First-principles data

Task: estimate the DFT (PBEsol) result for a (11-20) slab of Y4PtZn2Al (R-3m) (7.5 Å thick layer).
Answer: density of states within about 0.2 eV of the Fermi level 0.746 states/eV per atom

Q: What does HSEsol give for a (100) slab of La3Al2Sn2 (Immm) (8.8 Å thick layer)?
A: The density of states within about 0.2 eV of the Fermi level is 0.728 states/eV per atom.

Q: What does MS-B86bl give for the (010) surface of Sc3P2 (Pnma) (7.5 Å film)?
A: The density of states within about 0.2 eV of the Fermi level is 0.757 states/eV per atom.

Task: estimate the mBEEF result for a (010)-oriented film of Sc6Au5Ag (slab thickness ca. 7 Å, Miller indices {110} in the underlying cubic lattice, Li substitution at the outermost Au positions).
Answer: density of states within about 0.2 eV of the Fermi level 1.291 states/eV per atom

Task: estimate the r2SCAN-L result for HfTaNb (I4mm).
Answer: density of states within about 0.2 eV of the Fermi level 1.367 states/eV per atom and mean Fermi velocity 3.668 10⁵ m/s

Task: estimate the DFT (LDA) result for a (001) slab of Ti4SnTe8 (F-43m) (16.9 Å thick layer).
Answer: density of states within about 0.2 eV of the Fermi level 0.657 states/eV per atom, spin polarisation near the Fermi level 27.21 % and largest spin moment on one atom 0.585 μB

Q: What does DFT (r2SCAN) give for a (100) slab of Au8Ag3 (C2/m) (4.4 Å thick layer)?
A: The density of states within about 0.2 eV of the Fermi level is 0.270 states/eV per atom.

Q: What does hybrid DFT (HSE06) give for a (10-10) slab of Sr2Ag3In6 (P-62m) (14.6 Å thick layer) (remark: doubtful)?
A: The density of states within about 0.2 eV of the Fermi level is 0.276 states/eV per atom.

Task: estimate the DFT (r2SCAN) result for the (001) surface of CrPd5Au6 (Immm) (17.9 Å film) (remark: not the ground state).
Answer: density of states within about 0.2 eV of the Fermi level 0.591 states/eV per atom, spin polarisation near the Fermi level 30.40 % and largest spin moment on one atom 3.805 μB

Task: estimate the DFT (r2SCAN) result for a (110) slab of Fr2NbBr6 (Fm-3m) (3.8 Å thick layer).
Answer: density of states within about 0.2 eV of the Fermi level 1.619 states/eV per atom

Task: estimate the DFT (r2SCAN) result for a (001) slab of Ta2WGe6 (C222) (20.1 Å thick layer).
Answer: density of states within about 0.2 eV of the Fermi level 0.463 states/eV per atom

Task: estimate the HSE12 result for a (111) slab of Nb2Ru6B (Fm-3m) (9.1 Å thick layer).
Answer: density of states within about 0.2 eV of the Fermi level 0.418 states/eV per atom

Q: What does r2SCAN+D4 give for a (010) slab of La6CuSe5 (C2/m) (19.1 Å thick layer)?
A: The density of states within about 0.2 eV of the Fermi level is 0.605 states/eV per atom.

Task: estimate the hybrid DFT (HSE06) result for a (11-20) slab of ZrPtGe (P6_3mc) (8.6 Å thick layer).
Answer: density of states within about 0.2 eV of the Fermi level 0.300 states/eV per atom

Task: estimate the hybrid DFT (HSE06) result for a (11-20) slab of InVSe2 (P-6m2) (8.2 Å thick layer).
Answer: density of states within about 0.2 eV of the Fermi level 0.344 states/eV per atom

Task: estimate the DFT (PBEsol) result for a (0001) slab of Mg3YSc3 (P6_3/m) (13.1 Å thick layer).
Answer: density of states within about 0.2 eV of the Fermi level 1.718 states/eV per atom

Task: estimate the LDA+SOC result for Np2Ni2In (P4/mbm) (remark: not the ground state).
Answer: density of states within about 0.2 eV of the Fermi level 2.633 states/eV per atom, largest spin moment on one atom 2.743 μB and largest orbital moment on one atom, in size 2.916 μB

Q: What does DFT (PBEsol) give for a (100) slab of Sc2MnRh3 (Cmmm) (8.7 Å thick layer)?
A: The density of states within about 0.2 eV of the Fermi level is 0.583 states/eV per atom, the spin polarisation near the Fermi level is -10.94 % and the largest spin moment on one atom is 4.009 μB.

Task: estimate the DFT (r2SCAN) result for a (010)-oriented film of BaIr2Sn2 (ca. 12 Å thick, in the ordered crystal's own setting, outermost Sn sites occupied by Ge).
Answer: density of states within about 0.2 eV of the Fermi level 0.454 states/eV per atom

Task: estimate the hybrid DFT (HSE06) result for a (11-20)-oriented film of RhCo3Pt (approximately 8 Å thick, with Cu on the outermost Rh sites).
Answer: density of states within about 0.2 eV of the Fermi level 0.312 states/eV per atom, spin polarisation near the Fermi level -16.76 % and largest spin moment on one atom 2.323 μB

Task: estimate the DFT (r2SCAN) result for a (10-11) slab of YFe6Si6 (P6/mmm) (3.7 Å thick layer).
Answer: density of states within about 0.2 eV of the Fermi level 0.413 states/eV per atom, spin polarisation near the Fermi level -17.13 % and largest spin moment on one atom 2.723 μB

Q: What does DFT (PBEsol) give for a (100) slab of Mg2LaPd2 (I4/mmm) (4.1 Å thick layer)?
A: The density of states within about 0.2 eV of the Fermi level is 0.505 states/eV per atom.

Task: estimate the AM05 result for a (100) slab of Cs2RbNbOF5 (I4mm) (6.6 Å thick layer) (remark: doubtful: the average over energy may be far from the value at the Fermi level itself, and can even change the other way).
Answer: density of states within about 0.2 eV of the Fermi level 0.620 states/eV per atom

Q: What does DFT (r2SCAN) give for a (11-20) slab of Co2Ag3Cu (P3m1) (8.1 Å thick layer)?
A: The density of states within about 0.2 eV of the Fermi level is 0.465 states/eV per atom, the spin polarisation near the Fermi level is -22.05 % and the largest spin moment on one atom is 2.063 μB.

Task: estimate the MS0 result for the (10-10) surface of YGa3Al2 (P-3m1) (3.9 Å film) (remark: doubtful).
Answer: density of states within about 0.2 eV of the Fermi level 0.349 states/eV per atom

Q: What does r2SCAN+SOC give for a (10-10) slab of rhombohedral barium bismuth oxide (R-3) (5.3 Å thick layer)?
A: The density of states within about 0.2 eV of the Fermi level is 0.420 states/eV per atom.

Task: estimate the DFT (r2SCAN) result for a (001) film of Y2GeSb (about 8 Å thick (on the ordered crystal's own axes)).
Answer: density of states within about 0.2 eV of the Fermi level 0.341 states/eV per atom

Task: estimate the DFT (LDA) result for Ti2Se3 (R-3c).
Answer: density of states within about 0.2 eV of the Fermi level 0.789 states/eV per atom

Q: What does hybrid DFT (HSE06) give for the (110) surface of VNi2Al (Fm-3m) (4.1 Å film)?
A: The density of states within about 0.2 eV of the Fermi level is 0.410 states/eV per atom.

Task: estimate the DFT (PBEsol) result for the (11-20) surface of CaCu2Si (R-3m) (4.1 Å film).
Answer: density of states within about 0.2 eV of the Fermi level 0.361 states/eV per atom

Q: What does r2SCAN+SOC give for the (100) surface of Mg2YAu2 (I4/mmm) (6.1 Å film)?
A: The density of states within about 0.2 eV of the Fermi level is 0.547 states/eV per atom.

Q: What does r2SCAN+D3(BJ)-ATM give for a (101) slab of Ba4Sr4Ca5 (I4/m) (16.5 Å thick layer)?
A: The density of states within about 0.2 eV of the Fermi level is 1.408 states/eV per atom.